Relaxed structures from a DFT study of the reaction C6H13S* + H2 → HexSH + H* at a full inhibitor layer of hexanethiol (bound by HexSH → C6H13S* + ½ H2; 5.6 per nm²) on bare TiN(100)

They can include metastable forms and reference structures, such as a clean host or a free molecule. Learned potentials proposed many of the starting structures, and made any amorphous part.

A slab (C54H118N80S9Ti80), relaxed in r2SCAN+rVV10 with the first 80 atoms held:
341
Lattice="13.3585 0 0 0 13.3585 0 0 0 32.5" pbc="T T F"
N 0 0 6
N 6.679 0 6
Ti 4.676 0.668 6
Ti 11.355 0.668 6
N 2.672 1.336 6
N 9.351 1.336 6
Ti 0.668 2.004 6
Ti 7.347 2.004 6
N 5.343 2.672 6
N 12.023 2.672 6
Ti 3.34 3.34 6
Ti 10.019 3.34 6
N 1.336 4.008 6
N 8.015 4.008 6
Ti 6.011 4.676 6
Ti 12.691 4.676 6
N 4.008 5.343 6
N 10.687 5.343 6
Ti 2.004 6.011 6
Ti 8.683 6.011 6
N 0 6.679 6
N 6.679 6.679 6
Ti 4.676 7.347 6
Ti 11.355 7.347 6
N 2.672 8.015 6
N 9.351 8.015 6
Ti 0.668 8.683 6
Ti 7.347 8.683 6
N 5.343 9.351 6
N 12.023 9.351 6
Ti 3.34 10.019 6
Ti 10.019 10.019 6
N 1.336 10.687 6
N 8.015 10.687 6
Ti 6.011 11.355 6
Ti 12.691 11.355 6
N 4.008 12.023 6
N 10.687 12.023 6
Ti 2.004 12.691 6
Ti 8.683 12.691 6
Ti 0 0 8.112
Ti 6.679 0 8.112
N 4.676 0.668 8.112
N 11.355 0.668 8.112
Ti 2.672 1.336 8.112
Ti 9.351 1.336 8.112
N 0.668 2.004 8.112
N 7.347 2.004 8.112
Ti 5.343 2.672 8.112
Ti 12.023 2.672 8.112
N 3.34 3.34 8.112
N 10.019 3.34 8.112
Ti 1.336 4.008 8.112
Ti 8.015 4.008 8.112
N 6.011 4.676 8.112
N 12.691 4.676 8.112
Ti 4.008 5.343 8.112
Ti 10.687 5.343 8.112
N 2.004 6.011 8.112
N 8.683 6.011 8.112
Ti 0 6.679 8.112
Ti 6.679 6.679 8.112
N 4.676 7.347 8.112
N 11.355 7.347 8.112
Ti 2.672 8.015 8.112
Ti 9.351 8.015 8.112
N 0.668 8.683 8.112
N 7.347 8.683 8.112
Ti 5.343 9.351 8.112
Ti 12.023 9.351 8.112
N 3.34 10.019 8.112
N 10.019 10.019 8.112
Ti 1.336 10.687 8.112
Ti 8.015 10.687 8.112
N 6.011 11.355 8.112
N 12.691 11.355 8.112
Ti 4.008 12.023 8.112
Ti 10.687 12.023 8.112
N 2.004 12.691 8.112
N 8.683 12.691 8.112
Ti 4.692 0.668 10.224
Ti 11.345 0.672 10.242
Ti 0.671 1.994 10.206
Ti 7.336 1.999 10.237
Ti 3.344 3.323 10.218
Ti 10.034 3.347 10.228
N 1.331 4.014 10.237
Ti 6.017 4.686 10.234
Ti 12.66 4.671 10.232
Ti 2.023 6.028 10.236
Ti 8.683 6 10.242
N 13.357 6.679 10.243
Ti 4.667 7.335 10.229
Ti 11.349 7.383 10.218
Ti 0.632 8.704 10.225
Ti 7.363 8.691 10.231
N 12.013 9.365 10.235
Ti 3.354 10.005 10.229
Ti 10.029 10.008 10.244
Ti 6 11.345 10.234
Ti 12.683 11.345 10.23
Ti 1.99 12.681 10.231
Ti 8.698 12.693 10.229
N 13.349 0 10.271
N 2.677 1.319 10.26
N 9.346 1.346 10.272
N 5.343 2.678 10.263
N 12.028 2.668 10.269
N 8.019 4 10.273
N 4.007 5.333 10.269
N 10.683 5.355 10.275
N 6.678 6.686 10.27
N 2.662 8.017 10.26
N 9.348 8.009 10.27
N 5.349 9.337 10.274
N 1.341 10.681 10.263
N 8.017 10.693 10.276
N 4.001 12.024 10.262
N 10.69 12.019 10.27
N 6.686 13.347 10.27
N 0.73 2.023 12.221
Ti 1.332 4.018 12.222
Ti 13.344 6.704 12.235
N 11.383 7.375 12.212
N 0.607 8.68 12.239
N 4.731 0.695 12.266
N 11.297 0.652 12.312
N 7.277 1.972 12.288
N 3.271 3.293 12.252
N 10.089 3.378 12.267
N 6.068 4.702 12.282
N 8.621 5.982 12.307
N 4.606 7.304 12.281
N 7.408 8.718 12.263
N 3.389 10.045 12.277
N 9.981 9.984 12.327
Ti 1.356 10.648 12.324
N 5.946 11.317 12.291
N 12.746 11.38 12.263
N 1.932 12.657 12.275
N 8.742 12.726 12.267
Ti 13.349 0.042 12.376
Ti 2.689 1.291 12.355
Ti 9.346 1.368 12.381
Ti 5.325 2.696 12.369
Ti 12.046 2.671 12.382
Ti 8.028 3.993 12.379
N 12.691 4.687 12.4
Ti 4.004 5.319 12.373
Ti 10.689 5.367 12.41
N 1.995 6.012 12.428
Ti 6.677 6.696 12.38
Ti 2.674 8.001 12.384
Ti 9.378 7.983 12.378
Ti 5.352 9.324 12.374
Ti 8 10.708 12.388
Ti 4.004 12.038 12.369
Ti 10.696 12.023 12.382
Ti 6.696 13.337 12.372
Ti 12.013 9.402 12.699
H 12.254 8.586 14.154
S 13.006 1.577 14.513
S 8.894 2.778 14.52
S 4.801 4.057 14.504
S 6.296 8.05 14.521
S 2.347 9.133 14.541
S 7.581 12.1 14.523
S 3.546 13.347 14.509
S 10.303 6.749 14.553
S 11.59 11.057 14.574
H 2.569 3.19 14.909
H 0.393 7.786 14.959
H 1.364 12.407 14.961
H 6.701 1.944 15.11
H 5.406 11.238 15.133
H 4.173 7.13 15.192
H 10.85 0.827 15.288
H 8.132 5.938 15.257
H 9.493 10.118 15.317
C 3.462 3.366 15.523
C 2.282 12.549 15.546
C 1.242 8.119 15.567
C 7.63 2.133 15.66
C 5.12 7.324 15.705
C 6.343 11.42 15.672
C 11.803 1.06 15.772
C 9.09 6.119 15.756
C 10.44 10.367 15.806
H 2.657 11.552 15.793
H 3.796 2.382 15.861
H 1.806 7.237 15.885
H 7.992 1.167 16.021
H 5.529 6.355 16.006
H 6.719 10.449 16.002
H 9.465 5.155 16.108
H 10.892 9.431 16.148
H 12.184 0.132 16.205
H 11.209 3.032 16.391
H 7.001 4.04 16.422
H 2.668 5.182 16.37
H 0.164 9.768 16.39
H 1.489 0.921 16.535
H 8.491 8.03 16.54
H 5.699 13.297 16.488
H 4.445 9.162 16.576
H 9.777 12.259 16.575
C 3.149 4.259 16.712
C 11.622 2.124 16.844
C 7.39 3.096 16.814
C 0.735 8.908 16.758
C 1.991 13.345 16.805
C 8.928 7.098 16.915
C 4.912 8.23 16.908
C 6.12 12.354 16.851
C 10.22 11.335 16.96
H 4.09 4.562 17.184
H 12.369 7.679 17.153
H 2.935 0.263 17.287
H 12.601 2.394 17.258
H 1.32 3.277 17.302
H 8.348 3.324 17.295
H 9.919 7.354 17.31
H 5.888 8.496 17.331
H 1.591 9.315 17.31
H 0.223 12.208 17.298
H 7.089 12.594 17.305
H 5.466 2.306 17.39
H 11.192 11.609 17.391
H 4.232 11.515 17.471
H 9.731 1.38 17.551
H 7.074 6.279 17.649
H 3.088 7.286 17.572
H 8.35 10.503 17.629
C 2.281 3.558 17.749
C 13.234 8.077 17.699
C 1.139 12.557 17.793
C 6.432 2.535 17.858
C 5.207 11.755 17.914
C 10.713 1.64 17.967
H 2.767 2.617 18.038
C 8.067 6.534 18.04
H 0.447 7.205 18.045
C 4.057 7.581 17.991
C 9.329 10.758 18.053
H 1.676 11.647 18.093
H 6.819 1.577 18.227
H 4.532 6.649 18.323
H 5.623 10.798 18.254
H 11.116 0.71 18.388
H 8.501 5.589 18.39
H 9.753 9.813 18.416
H 12.159 9.731 18.55
H 0.209 0.898 18.725
H 10.165 3.604 18.667
H 5.765 4.412 18.685
H 1.468 5.293 18.732
H 4.547 0.254 18.782
H 7.484 8.433 18.887
C 12.772 8.89 18.9
H 3.338 9.414 18.854
H 8.759 12.676 18.857
C 0.783 0.013 19.028
C 6.22 3.477 19.036
C 2.052 4.403 18.993
C 10.536 2.658 19.084
C 5.01 12.675 19.112
C 7.912 7.481 19.226
C 3.825 8.49 19.19
C 9.143 11.715 19.225
H 3.018 4.775 19.358
H 11.129 7.615 19.436
H 0.289 9.342 19.386
H 1.703 0.398 19.485
H 11.515 2.892 19.524
H 7.195 3.761 19.452
H 5.991 12.956 19.515
H 8.902 7.729 19.629
H 4.792 8.797 19.608
H 12.461 12.159 19.593
H 8.613 1.962 19.736
H 4.386 2.598 19.726
H 0.403 3.248 19.746
H 10.121 11.941 19.67
H 2.035 7.501 19.848
H 3.203 11.747 19.81
H 6.055 6.67 19.939
C 11.989 8.086 19.927
H 7.233 10.966 19.858
C 5.363 2.875 20.14
C 1.354 3.648 20.116
C 13.351 12.591 20.068
C 9.592 2.182 20.18
C 4.172 12.056 20.221
C 7.047 6.905 20.34
H 12.614 7.264 20.295
C 2.982 7.843 20.281
C 8.211 11.18 20.304
H 1.959 2.776 20.391
H 0.589 11.738 20.413
H 5.821 1.937 20.476
H 9.956 1.23 20.582
H 3.49 6.94 20.641
H 4.656 11.135 20.566
H 7.47 5.947 20.664
H 10.892 9.766 20.743
H 8.589 10.218 20.665
H 12.33 0.939 20.928
H 9.077 4.152 20.925
H 4.711 4.747 21.026
H 3.459 0.555 21.087
H 0.475 5.368 21.102
C 11.519 8.942 21.095
H 2.178 9.674 21.119
H 7.667 13.108 21.14
H 6.469 8.79 21.248
C 12.939 0.091 21.255
C 9.436 3.191 21.307
C 5.172 3.803 21.331
C 1.109 4.511 21.346
C 3.95 12.99 21.403
C 6.907 7.832 21.539
C 2.703 8.774 21.453
C 8.047 12.138 21.475
H 12.371 9.381 21.622
H 2.05 4.902 21.741
H 0.457 0.497 21.767
H 10.394 3.375 21.801
H 6.131 4.044 21.797
H 10.94 8.364 21.818
H 3.632 9.097 21.929
H 4.9 13.268 21.867
H 7.881 8.042 21.989
H 9.005 12.318 21.97
H 12.358 12.882 21.985
H 8.73 2.848 22.065
H 4.533 3.351 22.093
H 0.619 3.948 22.143
H 2.087 8.29 22.213
H 7.352 11.747 22.221
H 3.327 12.524 22.17
H 6.269 7.394 22.31

A slab (C60H130N80S10Ti80), relaxed in r2SCAN+rVV10 with the first 80 atoms held:
360
Lattice="13.3585 0 0 0 13.3585 0 0 0 32.5" pbc="T T F"
N 0 0 6
N 6.679 0 6
Ti 4.676 0.668 6
Ti 11.355 0.668 6
N 2.672 1.336 6
N 9.351 1.336 6
Ti 0.668 2.004 6
Ti 7.347 2.004 6
N 5.343 2.672 6
N 12.023 2.672 6
Ti 3.34 3.34 6
Ti 10.019 3.34 6
N 1.336 4.008 6
N 8.015 4.008 6
Ti 6.011 4.676 6
Ti 12.691 4.676 6
N 4.008 5.343 6
N 10.687 5.343 6
Ti 2.004 6.011 6
Ti 8.683 6.011 6
N 0 6.679 6
N 6.679 6.679 6
Ti 4.676 7.347 6
Ti 11.355 7.347 6
N 2.672 8.015 6
N 9.351 8.015 6
Ti 0.668 8.683 6
Ti 7.347 8.683 6
N 5.343 9.351 6
N 12.023 9.351 6
Ti 3.34 10.019 6
Ti 10.019 10.019 6
N 1.336 10.687 6
N 8.015 10.687 6
Ti 6.011 11.355 6
Ti 12.691 11.355 6
N 4.008 12.023 6
N 10.687 12.023 6
Ti 2.004 12.691 6
Ti 8.683 12.691 6
Ti 0 0 8.112
Ti 6.679 0 8.112
N 4.676 0.668 8.112
N 11.355 0.668 8.112
Ti 2.672 1.336 8.112
Ti 9.351 1.336 8.112
N 0.668 2.004 8.112
N 7.347 2.004 8.112
Ti 5.343 2.672 8.112
Ti 12.023 2.672 8.112
N 3.34 3.34 8.112
N 10.019 3.34 8.112
Ti 1.336 4.008 8.112
Ti 8.015 4.008 8.112
N 6.011 4.676 8.112
N 12.691 4.676 8.112
Ti 4.008 5.343 8.112
Ti 10.687 5.343 8.112
N 2.004 6.011 8.112
N 8.683 6.011 8.112
Ti 0 6.679 8.112
Ti 6.679 6.679 8.112
N 4.676 7.347 8.112
N 11.355 7.347 8.112
Ti 2.672 8.015 8.112
Ti 9.351 8.015 8.112
N 0.668 8.683 8.112
N 7.347 8.683 8.112
Ti 5.343 9.351 8.112
Ti 12.023 9.351 8.112
N 3.34 10.019 8.112
N 10.019 10.019 8.112
Ti 1.336 10.687 8.112
Ti 8.015 10.687 8.112
N 6.011 11.355 8.112
N 12.691 11.355 8.112
Ti 4.008 12.023 8.112
Ti 10.687 12.023 8.112
N 2.004 12.691 8.112
N 8.683 12.691 8.112
Ti 4.687 0.673 10.223
Ti 11.341 0.661 10.235
Ti 0.679 2.009 10.223
Ti 7.334 1.997 10.235
Ti 3.326 3.333 10.236
Ti 10.03 3.345 10.223
Ti 6.023 4.681 10.223
Ti 12.678 4.668 10.236
Ti 2.015 6.017 10.223
Ti 8.67 6.004 10.235
Ti 4.662 7.34 10.235
Ti 11.366 7.352 10.223
Ti 0.655 8.676 10.236
Ti 7.359 8.688 10.223
Ti 3.351 10.024 10.223
Ti 10.006 10.012 10.235
Ti 5.998 11.347 10.235
Ti 12.702 11.36 10.223
Ti 1.99 12.684 10.235
Ti 8.694 12.696 10.223
N 13.352 0.008 10.266
N 2.676 1.326 10.269
N 9.344 1.344 10.265
N 5.337 2.68 10.266
N 12.026 2.662 10.268
N 1.33 4.015 10.266
N 8.019 3.997 10.268
N 4.011 5.333 10.269
N 10.681 5.351 10.266
N 0.004 6.669 10.269
N 6.673 6.687 10.266
N 2.666 8.023 10.266
N 9.355 8.005 10.269
N 5.347 9.341 10.268
N 12.017 9.359 10.266
N 1.339 10.677 10.269
N 8.009 10.695 10.266
N 4.001 12.031 10.266
N 10.69 12.012 10.269
N 6.683 13.348 10.269
N 11.286 0.636 12.292
N 4.734 0.698 12.257
N 0.726 2.034 12.257
N 7.278 1.971 12.294
N 3.271 3.307 12.294
N 10.077 3.37 12.257
N 12.623 4.643 12.293
N 6.07 4.705 12.257
N 2.062 6.041 12.258
N 8.615 5.979 12.292
N 4.607 7.315 12.292
N 11.414 7.377 12.258
N 0.6 8.651 12.292
N 7.407 8.713 12.257
N 3.398 10.049 12.257
N 9.951 9.987 12.293
N 5.944 11.323 12.293
N 12.749 11.384 12.257
N 1.936 12.659 12.294
N 8.742 12.72 12.257
Ti 13.349 0.023 12.374
Ti 2.686 1.312 12.371
Ti 9.342 1.358 12.373
Ti 12.036 2.649 12.37
Ti 5.334 2.694 12.375
Ti 1.327 4.03 12.375
Ti 8.029 3.984 12.37
Ti 4.021 5.32 12.371
Ti 10.678 5.366 12.374
Ti 0.014 6.656 12.372
Ti 6.671 6.702 12.374
Ti 2.663 8.038 12.375
Ti 9.365 7.992 12.372
Ti 5.358 9.328 12.372
Ti 12.014 9.373 12.375
Ti 1.351 10.665 12.372
Ti 8.006 10.709 12.376
Ti 3.999 12.044 12.375
Ti 10.701 11.999 12.372
Ti 6.693 13.336 12.371
S 3.596 0.08 14.514
S 12.943 1.417 14.514
S 8.938 2.753 14.513
S 4.931 4.088 14.514
S 0.921 5.423 14.514
S 10.272 6.759 14.513
S 6.267 8.096 14.51
S 2.26 9.429 14.513
S 11.611 10.766 14.514
S 7.603 12.103 14.514
H 10.756 0.616 15.163
H 6.755 1.947 15.165
H 2.747 3.284 15.168
H 12.095 4.62 15.168
H 8.087 5.954 15.164
H 4.083 7.291 15.164
H 0.077 8.627 15.169
H 9.428 9.962 15.17
H 5.417 11.302 15.165
H 1.409 12.64 15.162
C 11.713 0.753 15.68
C 7.711 2.087 15.681
C 3.704 3.424 15.683
C 13.053 4.759 15.683
C 9.044 6.094 15.68
C 5.041 7.43 15.678
C 1.035 8.763 15.682
C 10.386 10.1 15.684
C 6.374 11.439 15.682
C 2.365 12.777 15.68
H 8.065 1.099 15.981
H 4.058 2.436 15.984
H 0.047 3.77 15.985
H 9.397 5.105 15.981
H 5.394 6.441 15.978
H 1.387 7.773 15.98
H 10.739 9.11 15.981
H 6.725 10.449 15.981
H 2.714 11.787 15.982
H 12.063 13.121 15.979
H 1.814 1.302 16.547
H 11.157 2.633 16.552
H 7.144 3.964 16.553
H 3.141 5.304 16.552
H 12.493 6.639 16.553
H 8.479 7.971 16.552
H 4.477 9.307 16.553
H 0.48 10.641 16.559
H 9.832 11.979 16.561
H 5.822 13.32 16.553
C 2.21 0.338 16.882
C 11.558 1.67 16.884
C 7.555 3.005 16.884
C 3.55 4.344 16.884
C 12.899 5.679 16.885
C 8.888 7.012 16.882
C 4.889 8.348 16.881
C 0.887 9.679 16.887
C 10.234 11.015 16.889
C 6.22 12.356 16.885
H 3.201 0.532 17.31
H 12.551 1.869 17.307
H 8.548 3.213 17.302
H 4.542 4.55 17.303
H 0.533 5.883 17.305
H 9.881 7.218 17.301
H 5.884 8.557 17.295
H 1.882 9.881 17.302
H 11.227 11.212 17.312
H 7.212 12.552 17.311
H 9.66 0.905 17.567
H 5.667 2.223 17.576
H 1.658 3.569 17.575
H 11.006 4.906 17.573
H 6.998 6.233 17.575
H 3.004 7.571 17.587
H 12.353 8.912 17.584
H 8.336 10.248 17.57
H 4.317 11.598 17.561
H 0.302 12.948 17.557
C 10.666 1.08 17.97
C 6.673 2.408 17.974
C 2.664 3.752 17.975
C 12.011 5.088 17.975
C 8.005 6.416 17.973
C 4.014 7.751 17.977
C 0.004 9.086 17.979
C 9.342 10.422 17.974
C 5.322 11.769 17.968
C 1.308 13.113 17.964
H 11.049 0.094 18.258
H 7.068 1.427 18.262
H 3.056 2.77 18.264
H 12.401 4.105 18.265
H 8.398 5.434 18.26
H 4.408 6.768 18.259
H 0.392 8.1 18.262
H 9.726 9.436 18.261
H 5.7 10.781 18.256
H 1.681 12.123 18.252
H 4.836 0.278 18.924
H 0.827 1.622 18.924
H 10.167 2.943 18.929
H 6.165 4.27 18.931
H 2.16 5.616 18.929
H 11.51 6.954 18.927
H 7.497 8.277 18.932
H 3.528 9.615 18.94
H 12.894 10.955 18.938
H 8.855 12.288 18.933
C 1.219 0.637 19.202
C 10.572 1.963 19.207
C 6.576 3.293 19.21
C 2.569 4.639 19.21
C 11.914 5.975 19.209
C 7.912 7.301 19.209
C 3.934 8.635 19.214
C 13.283 9.969 19.216
C 9.247 11.304 19.213
C 5.228 12.652 19.205
H 2.232 0.817 19.587
H 11.584 2.155 19.588
H 7.588 3.492 19.588
H 3.582 4.835 19.588
H 12.926 6.168 19.591
H 8.926 7.502 19.581
H 4.951 8.826 19.582
H 0.94 10.145 19.596
H 10.259 11.485 19.601
H 6.239 12.833 19.594
H 8.717 1.162 19.933
H 4.727 2.485 19.941
H 0.718 3.833 19.941
H 10.058 5.176 19.933
H 11.417 9.196 19.945
H 7.38 10.515 19.921
H 3.358 11.87 19.915
H 12.709 13.22 19.922
H 6.069 6.488 19.952
H 2.087 7.839 19.966
C 0.361 0.041 20.31
C 9.725 1.359 20.319
C 5.734 2.688 20.325
C 1.726 4.036 20.325
C 11.065 5.375 20.321
C 7.078 6.694 20.329
C 3.1 8.035 20.338
C 12.427 9.383 20.33
C 8.385 10.707 20.317
C 4.365 12.056 20.309
H 10.137 0.381 20.591
H 6.152 1.713 20.599
H 2.143 3.062 20.602
H 11.477 4.399 20.599
H 7.5 5.721 20.601
H 3.514 7.058 20.608
H 12.826 8.402 20.612
H 8.788 9.728 20.596
H 4.764 11.074 20.584
H 0.757 12.415 20.58
H 3.848 0.551 21.318
H 13.217 1.894 21.328
H 9.199 3.209 21.329
H 5.2 4.538 21.331
H 1.194 5.889 21.326
H 10.538 7.231 21.321
H 6.545 8.543 21.337
H 2.588 9.889 21.347
H 11.923 11.249 21.322
H 7.862 12.565 21.317
C 0.278 0.911 21.557
C 9.631 2.232 21.562
C 5.639 3.564 21.566
C 1.63 4.916 21.564
C 10.967 6.254 21.56
C 6.987 7.571 21.57
C 3.026 8.915 21.578
C 12.345 10.27 21.565
C 8.283 11.585 21.557
C 4.268 12.928 21.553
H 1.269 1.071 21.99
H 10.619 2.406 21.996
H 6.628 3.746 21.995
H 2.619 5.097 21.995
H 11.954 6.428 21.997
H 7.978 7.755 21.994
H 4.021 9.094 21.994
H 13.336 10.439 21.994
H 9.268 11.752 22.002
H 5.254 13.092 21.996
H 13.009 0.45 22.323
H 9.007 1.766 22.329
H 5.021 3.097 22.336
H 1.011 4.451 22.335
H 10.341 5.792 22.327
H 6.376 7.103 22.344
H 11.719 9.819 22.338
H 7.647 11.126 22.317
H 3.633 12.467 22.313
H 2.418 8.452 22.358
